Relaxed structures from a DFT study of Si on Ga's site at the P core of the 90° Shockley partial in GaP (F-43m)

They can include metastable forms and reference structures, such as a clean host or a free molecule. Learned potentials proposed many of the starting structures, and made any amorphous part.

The defect in the dipole's cell (Ga287P288Si, charge -1), relaxed in r2SCAN:
576
Lattice="18.8726 -18.9398 0.0166 21.1277 18.9398 -0.0294 0 0 15.4207" pbc="T T T"
Ga 21.846 -15.376 0.011
P 21.749 -13.013 0.009
Ga 17.306 -12.218 0.01
P 10.551 -9.878 0.014
P 17.275 -9.855 0.009
P 23.92 -9.836 0.007
Ga 19.507 -9.069 0.01
P 19.541 -6.708 0.013
P 26.154 -6.715 0.011
Ga 28.368 -5.956 0.026
Ga 8.263 -5.88 0.013
Ga 15.096 -5.905 0.004
Ga 21.768 -5.913 0.011
P 21.881 -3.554 0.017
P 28.411 -3.604 0.028
P 8.174 -3.519 0.012
P 15.222 -3.544 0.002
Ga 3.656 -2.755 0.009
Ga 17.493 -2.759 0.009
Ga 24.107 -2.751 0.006
P 17.824 -0.41 0.01
P 24.402 -0.402 0.01
Ga 1.058 0.401 0.012
Ga 7.591 0.392 0.049
Ga 20.055 0.402 -0.001
P 27.054 2.701 0.004
P 34.095 2.726 0.009
P 20.332 2.758 0.007
P 13.81 2.887 -0.003
Ga 16.003 3.605 0.006
Ga 22.575 3.556 0.006
Ga 36.316 3.573 -0.016
P 29.43 5.797 0.006
P 16.073 5.948 0.008
P 22.68 5.92 0.004
Ga 18.277 6.722 0.001
Ga 24.92 6.703 0.007
Ga 31.663 6.661 -0.012
P 11.665 9.058 -0.011
P 18.294 9.076 -0.001
P 24.953 9.07 -0.002
Ga 13.875 9.815 0.022
Ga 20.504 9.868 -0.007
Ga 27.192 9.854 0.003
P 20.463 12.229 -0.017
P 27.165 12.227 -0.011
Ga 16.044 12.953 -0.016
Ga 22.678 13.02 -0.017
Ga 18.127 16.151 -0.026
P 3.302 -0.4 0.066
Ga 29.376 3.377 0.064
P 13.851 12.162 0.055
Ga 30.622 -2.916 0.163
Ga 13.384 0.587 0.238
P 31.196 -0.601 0.584
Ga 11.16 0.585 1.298
P 33.26 -0.583 1.6
P 11.769 -3.431 1.791
P 10.55 2.831 1.829
P 16.33 -16.167 1.93
Ga 18.546 -15.367 1.937
P 18.429 -13.009 1.935
P 25.04 -12.979 1.917
Ga 13.909 -12.255 1.936
Ga 20.647 -12.221 1.936
P 13.905 -9.869 1.932
P 20.612 -9.862 1.936
P 27.217 -9.857 1.921
Ga 16.151 -9.07 1.939
Ga 22.827 -9.065 1.937
Ga 29.438 -9.136 1.932
Ga 9.436 -9.037 1.944
P 29.427 -6.804 1.938
P 16.191 -6.698 1.945
P 22.854 -6.709 1.938
P 9.448 -6.638 1.935
Ga 18.439 -5.915 1.943
Ga 25.071 -5.93 1.936
Ga 11.707 -5.819 1.874
P 25.155 -3.572 1.936
P 4.825 -3.531 1.944
Ga 33.729 -2.899 1.901
Ga 20.808 -2.75 1.943
Ga 27.37 -2.812 1.948
Ga 14.121 -2.7 1.91
P 21.087 -0.394 1.949
P 27.621 -0.45 1.882
Ga 23.331 0.411 1.922
Ga 37.779 0.415 1.893
P 4.071 2.764 1.921
P 17.04 2.756 1.934
P 23.677 2.762 1.937
Ga 32.832 3.436 1.92
Ga 25.962 3.528 1.937
Ga 6.24 3.613 1.891
Ga 19.254 3.554 1.937
Ga 12.713 3.671 1.903
P 32.786 5.837 1.914
P 19.358 5.917 1.931
P 26.044 5.9 1.935
P 12.761 5.999 1.927
Ga 28.31 6.642 1.943
Ga 8.367 6.745 1.878
Ga 14.978 6.714 1.934
Ga 21.578 6.715 1.931
P 28.336 9.044 1.925
P 14.984 9.057 1.943
P 21.612 9.079 1.923
Ga 17.186 9.846 1.927
Ga 23.837 9.873 1.923
P 17.148 12.201 1.919
P 23.81 12.24 1.914
Ga 19.346 13.001 1.913
Ga 26.041 13.042 1.918
P 19.239 15.36 1.898
Ga 21.43 16.168 1.899
P 21.123 18.53 1.905
Ga 31.619 -6.045 2.019
P 18.56 -3.552 1.951
Ga 7.057 -2.684 1.978
P 14.63 -0.384 1.984
Ga 4.45 0.407 1.979
Ga 16.828 0.392 1.963
P 30.485 2.63 2.043
P 31.571 -3.701 2.126
P 6.735 -0.328 2.1
Ga 29.795 0.351 2.278
P 11.313 -0.35 3.526
P 36.6 -0.411 3.739
Ga 34.3 0.392 3.676
P 12.81 -6.635 3.835
P 34.833 -3.61 3.843
Ga 10.754 -2.644 3.771
Ga 1.08 0.405 3.841
Ga 26.59 0.372 3.791
P 34.05 2.739 3.82
P 13.74 2.765 3.82
P 7.279 2.889 3.84
Ga 36.299 3.553 3.816
Ga 9.476 3.658 3.773
P 9.465 5.998 3.8
Ga 31.671 6.674 3.849
P 24.973 9.093 3.849
Ga 27.217 9.893 3.846
P 20.458 12.215 3.841
P 27.219 12.284 3.839
Ga 16.043 12.97 3.847
Ga 22.67 13.01 3.84
P 22.555 15.37 3.828
Ga 18.12 16.172 3.808
P 19.651 -16.174 3.863
Ga 21.857 -15.376 3.869
P 15.067 -13.023 3.858
P 21.745 -13.019 3.864
Ga 17.302 -12.228 3.861
Ga 23.949 -12.226 3.859
P 10.555 -9.869 3.869
P 17.277 -9.864 3.862
P 23.907 -9.874 3.862
Ga 19.508 -9.075 3.863
Ga 26.115 -9.108 3.854
Ga 12.789 -9.028 3.853
P 26.113 -6.77 3.863
P 19.546 -6.713 3.865
Ga 28.333 -6.086 3.866
Ga 15.078 -5.874 3.871
Ga 21.771 -5.914 3.865
Ga 8.336 -5.775 3.869
P 28.318 -3.769 3.859
P 21.887 -3.555 3.867
P 15.173 -3.505 3.883
P 8.356 -3.361 3.874
Ga 3.637 -2.766 3.862
Ga 24.113 -2.763 3.862
Ga 17.465 -2.742 3.879
P 3.305 -0.406 3.863
P 17.804 -0.392 3.935
P 24.373 -0.405 3.857
Ga 13.524 0.386 3.894
Ga 20.05 0.405 3.901
P 27.062 2.711 3.885
P 20.338 2.763 3.868
Ga 15.95 3.539 3.856
Ga 22.579 3.563 3.863
P 29.423 5.846 3.904
P 16.045 5.9 3.859
P 22.69 5.93 3.858
Ga 11.67 6.746 3.854
Ga 18.256 6.692 3.857
Ga 24.931 6.719 3.857
P 11.663 9.081 3.86
P 18.284 9.052 3.851
Ga 13.883 9.805 3.875
Ga 20.494 9.854 3.851
P 13.866 12.142 3.9
Ga 29.39 3.452 3.963
Ga 30.437 -2.924 4.066
Ga 7.727 0.582 4.101
P 29.872 -0.617 4.581
Ga 9.945 0.577 5.168
P 27.826 -0.598 5.544
P 33.443 -0.465 5.639
Ga 37.725 0.401 5.691
P 10.518 2.824 5.685
Ga 8.371 6.737 5.744
P 19.233 15.372 5.741
P 21.116 18.541 5.727
P 16.301 -16.177 5.776
Ga 18.527 -15.38 5.787
P 18.419 -13.019 5.791
P 25.038 -12.979 5.8
Ga 13.944 -12.215 5.786
Ga 20.64 -12.229 5.793
P 20.606 -9.868 5.793
P 27.218 -9.858 5.783
P 13.925 -9.841 5.778
Ga 16.167 -9.059 5.788
Ga 22.821 -9.073 5.788
Ga 29.434 -9.115 5.807
Ga 9.437 -9.031 5.796
P 29.427 -6.779 5.815
P 16.207 -6.695 5.786
P 22.846 -6.717 5.794
P 9.447 -6.636 5.796
Ga 31.636 -6.051 5.842
Ga 25.064 -5.954 5.794
Ga 18.453 -5.913 5.793
Ga 11.705 -5.818 5.782
P 4.802 -3.559 5.782
P 18.581 -3.553 5.793
P 25.136 -3.601 5.797
P 11.757 -3.428 5.782
Ga 27.349 -2.905 5.775
Ga 20.829 -2.751 5.799
Ga 33.731 -2.83 5.76
Ga 7.019 -2.7 5.783
Ga 14.079 -2.677 5.832
P 21.147 -0.398 5.81
Ga 4.294 0.398 5.822
Ga 23.38 0.415 5.802
P 4.065 2.767 5.785
P 17.018 2.756 5.793
P 23.675 2.77 5.795
Ga 19.245 3.547 5.792
Ga 25.942 3.549 5.787
Ga 32.913 3.539 5.788
Ga 6.243 3.613 5.79
Ga 12.72 3.578 5.755
P 12.748 5.934 5.769
P 19.353 5.913 5.788
P 26.039 5.917 5.789
P 32.841 5.908 5.772
Ga 14.962 6.687 5.785
Ga 21.577 6.708 5.786
Ga 28.292 6.699 5.804
P 14.981 9.033 5.794
P 21.609 9.072 5.78
P 28.327 9.081 5.784
Ga 17.183 9.831 5.776
Ga 23.836 9.861 5.778
P 17.153 12.185 5.764
P 23.802 12.226 5.768
Ga 19.344 13.008 5.762
Ga 26.031 13.02 5.764
Ga 21.428 16.177 5.75
P 31.607 -3.712 5.901
P 6.48 -0.385 5.859
Ga 16.671 0.403 5.855
P 30.682 2.696 5.891
P 14.377 -0.325 5.954
Ga 31.298 0.393 6.14
P 9.792 -0.374 7.376
Ga 34.529 0.36 7.545
Ga 10.399 -2.668 7.62
P 36.74 -0.422 7.65
Ga 9.492 3.63 7.629
P 19.639 -16.176 7.718
Ga 21.844 -15.376 7.723
P 15.071 -13.014 7.716
P 21.748 -13.013 7.721
Ga 17.304 -12.221 7.721
Ga 23.945 -12.185 7.715
P 10.558 -9.857 7.726
P 17.277 -9.855 7.721
P 23.921 -9.835 7.718
Ga 19.51 -9.067 7.722
Ga 26.137 -9.063 7.71
Ga 12.801 -9.05 7.709
P 12.841 -6.672 7.69
P 19.548 -6.703 7.725
P 26.159 -6.71 7.723
Ga 28.377 -5.953 7.74
Ga 8.263 -5.879 7.726
Ga 15.101 -5.899 7.716
Ga 21.779 -5.909 7.726
P 28.436 -3.589 7.738
P 34.84 -3.646 7.673
P 8.173 -3.518 7.724
P 15.228 -3.539 7.714
P 21.905 -3.545 7.729
Ga 3.654 -2.756 7.72
Ga 17.5 -2.754 7.725
Ga 24.142 -2.752 7.731
P 17.837 -0.405 7.728
P 24.548 -0.403 7.664
Ga 1.046 0.398 7.723
Ga 20.074 0.402 7.726
Ga 26.854 0.387 7.655
P 27.108 2.738 7.686
P 34.077 2.708 7.693
P 7.331 2.777 7.697
P 20.336 2.76 7.722
P 13.809 2.888 7.709
Ga 16.001 3.608 7.719
Ga 22.58 3.558 7.725
Ga 36.3 3.56 7.689
P 22.683 5.921 7.718
P 29.428 5.872 7.723
P 9.459 5.972 7.666
P 16.071 5.951 7.719
Ga 11.669 6.718 7.696
Ga 18.275 6.726 7.714
Ga 24.925 6.7 7.721
Ga 31.675 6.689 7.701
P 11.662 9.058 7.709
P 18.292 9.081 7.712
P 24.955 9.068 7.711
Ga 13.88 9.793 7.721
Ga 20.502 9.871 7.705
Ga 27.192 9.857 7.718
P 13.863 12.13 7.74
P 20.46 12.232 7.695
P 27.165 12.228 7.702
Ga 16.048 12.946 7.688
Ga 22.676 13.022 7.695
P 22.563 15.383 7.683
Ga 18.126 16.151 7.673
P 3.295 -0.401 7.776
Ga 7.59 0.392 7.761
Ga 29.409 3.487 7.761
Ga 30.664 -2.909 7.884
Ga 13.381 0.589 7.952
P 31.264 -0.61 8.322
Ga 11.158 0.586 9.01
P 33.314 -0.605 9.31
P 11.769 -3.43 9.502
P 10.549 2.832 9.54
P 16.32 -16.173 9.636
Ga 18.537 -15.37 9.646
P 18.427 -13.011 9.646
P 25.04 -12.977 9.628
Ga 13.911 -12.254 9.645
Ga 20.646 -12.22 9.647
P 13.909 -9.867 9.642
P 20.617 -9.859 9.647
P 27.214 -9.852 9.635
Ga 16.155 -9.068 9.65
Ga 22.832 -9.058 9.649
P 9.449 -6.636 9.649
Ga 11.708 -5.817 9.586
Ga 33.748 -2.923 9.607
Ga 14.122 -2.698 9.62
P 21.167 -0.393 9.646
Ga 23.452 0.397 9.629
Ga 37.746 0.407 9.604
P 4.07 2.765 9.632
P 17.04 2.76 9.645
P 23.704 2.756 9.641
Ga 32.826 3.432 9.616
Ga 6.24 3.615 9.603
Ga 19.254 3.558 9.649
Ga 12.712 3.672 9.615
P 32.793 5.837 9.617
P 19.358 5.92 9.642
P 26.056 5.888 9.642
P 12.761 6 9.64
Ga 8.366 6.749 9.591
Ga 14.977 6.716 9.647
Ga 21.579 6.716 9.643
P 21.61 9.081 9.635
P 28.336 9.053 9.647
Ga 17.182 9.851 9.641
Ga 23.837 9.873 9.635
P 17.142 12.207 9.635
P 23.808 12.24 9.626
Ga 19.341 13.006 9.624
Ga 26.039 13.042 9.631
P 19.229 15.364 9.608
Ga 21.421 16.17 9.609
P 21.102 18.531 9.613
Ga 29.43 -9.12 9.65
Ga 9.439 -9.035 9.661
P 29.421 -6.784 9.665
P 16.197 -6.695 9.656
P 22.867 -6.7 9.652
Ga 31.639 -6.102 9.702
Ga 18.447 -5.911 9.654
Ga 25.085 -5.913 9.652
P 25.192 -3.554 9.659
P 4.822 -3.531 9.656
P 18.578 -3.546 9.661
Ga 27.417 -2.788 9.678
Ga 7.055 -2.684 9.69
Ga 20.832 -2.745 9.657
P 14.631 -0.383 9.694
P 27.713 -0.431 9.66
Ga 4.445 0.407 9.689
Ga 16.828 0.396 9.672
P 30.486 2.67 9.71
Ga 25.987 3.509 9.655
Ga 28.313 6.655 9.672
P 14.983 9.057 9.655
P 31.62 -3.792 9.789
P 6.731 -0.329 9.811
Ga 29.894 0.375 9.946
P 11.312 -0.351 11.236
Ga 34.255 0.361 11.388
P 12.811 -6.638 11.545
Ga 10.753 -2.644 11.481
P 36.59 -0.409 11.476
Ga 1.069 0.405 11.549
P 34.04 2.719 11.519
P 13.74 2.765 11.53
Ga 36.288 3.54 11.525
Ga 9.476 3.661 11.484
P 9.465 6 11.51
P 22.549 15.371 11.538
Ga 18.118 16.18 11.527
P 19.649 -16.172 11.572
Ga 21.856 -15.372 11.578
P 15.063 -13.033 11.567
P 21.75 -13.013 11.574
Ga 17.298 -12.232 11.572
Ga 23.954 -12.213 11.57
P 10.557 -9.88 11.581
P 17.277 -9.866 11.573
P 23.92 -9.857 11.574
Ga 19.509 -9.073 11.575
Ga 26.129 -9.075 11.567
Ga 12.789 -9.033 11.563
P 19.552 -6.711 11.576
P 26.142 -6.729 11.58
Ga 28.353 -5.977 11.59
Ga 15.078 -5.876 11.58
Ga 21.78 -5.907 11.578
Ga 8.335 -5.776 11.581
P 28.381 -3.64 11.618
P 34.828 -3.597 11.574
P 15.176 -3.505 11.59
P 21.91 -3.549 11.579
P 8.355 -3.361 11.584
Ga 3.631 -2.765 11.572
Ga 17.469 -2.741 11.583
Ga 24.143 -2.749 11.594
P 3.296 -0.405 11.572
P 17.82 -0.392 11.632
P 24.465 -0.402 11.586
Ga 13.523 0.386 11.603
Ga 20.076 0.401 11.587
P 27.076 2.705 11.609
P 20.347 2.76 11.571
P 7.279 2.89 11.55
Ga 15.949 3.543 11.566
Ga 22.592 3.554 11.57
P 29.434 5.823 11.625
P 16.043 5.905 11.573
P 22.694 5.923 11.564
Ga 18.254 6.696 11.568
Ga 24.936 6.71 11.565
Ga 31.676 6.658 11.559
Ga 11.669 6.751 11.564
P 11.662 9.086 11.57
P 18.281 9.056 11.563
P 24.974 9.087 11.558
Ga 13.885 9.804 11.592
Ga 20.491 9.856 11.562
Ga 27.217 9.892 11.565
P 13.866 12.136 11.617
P 20.453 12.218 11.552
P 27.218 12.283 11.553
Ga 16.037 12.979 11.567
Ga 22.666 13.011 11.55
Ga 30.569 -2.899 11.7
P 30.973 -0.618 11.723
Ga 26.743 0.336 11.69
Ga 29.388 3.417 11.653
Ga 7.727 0.583 11.81
Ga 9.945 0.578 12.877
Ga 37.729 0.401 13.407
P 10.519 2.825 13.394
P 21.12 18.543 13.445
P 16.299 -16.176 13.488
Ga 18.526 -15.379 13.497
P 18.421 -13.017 13.501
P 25.04 -12.975 13.509
Ga 13.931 -12.239 13.495
Ga 20.642 -12.225 13.502
P 13.916 -9.859 13.487
P 20.611 -9.863 13.503
P 27.221 -9.851 13.492
Ga 16.16 -9.069 13.497
Ga 22.827 -9.061 13.498
Ga 29.433 -9.099 13.511
Ga 9.436 -9.041 13.506
P 29.427 -6.762 13.521
P 16.202 -6.702 13.494
P 22.86 -6.705 13.506
P 9.447 -6.643 13.506
Ga 18.448 -5.917 13.5
Ga 25.078 -5.916 13.507
Ga 11.703 -5.823 13.491
P 4.8 -3.558 13.491
P 18.576 -3.557 13.498
P 25.183 -3.567 13.521
P 11.756 -3.431 13.49
Ga 20.824 -2.755 13.501
Ga 33.721 -2.811 13.496
Ga 7.018 -2.699 13.492
Ga 14.079 -2.679 13.539
Ga 27.379 -2.708 13.529
P 21.137 -0.402 13.506
P 27.921 -0.449 13.547
P 33.472 -0.402 13.461
Ga 4.293 0.4 13.528
Ga 23.371 0.404 13.495
P 4.065 2.769 13.493
P 17.02 2.755 13.499
P 23.679 2.762 13.503
Ga 19.248 3.544 13.494
Ga 25.95 3.547 13.51
Ga 32.921 3.478 13.499
Ga 6.244 3.616 13.499
Ga 12.721 3.578 13.464
P 12.75 5.934 13.477
P 19.354 5.91 13.494
P 26.039 5.914 13.501
P 32.825 5.861 13.485
Ga 8.372 6.743 13.452
Ga 14.961 6.693 13.502
Ga 21.578 6.704 13.491
Ga 28.297 6.674 13.521
P 14.978 9.041 13.516
P 21.609 9.07 13.487
P 28.33 9.063 13.498
Ga 17.181 9.835 13.49
Ga 23.835 9.859 13.485
P 17.149 12.189 13.481
P 23.801 12.224 13.475
Ga 19.341 13.01 13.477
Ga 26.029 13.022 13.475
P 19.23 15.373 13.458
Ga 21.425 16.178 13.464
Ga 31.638 -6.041 13.559
P 31.607 -3.707 13.617
P 6.48 -0.384 13.567
Ga 16.676 0.401 13.552
P 30.698 2.542 13.595
P 14.38 -0.327 13.659
Si 31.28 0.274 13.723
P 9.793 -0.374 15.085
Ga 10.4 -2.668 15.328
Ga 26.666 0.34 15.306
Ga 34.571 0.397 15.335
Ga 9.492 3.631 15.338
P 19.641 -16.175 15.427
P 15.073 -13.009 15.429
Ga 23.945 -12.185 15.425
Ga 12.793 -9.062 15.417
Ga 26.135 -9.065 15.419
P 12.836 -6.682 15.399
P 34.834 -3.634 15.399
P 36.761 -0.419 15.381
P 7.332 2.777 15.405
P 9.461 5.973 15.374
Ga 11.671 6.719 15.401
P 22.567 15.381 15.392
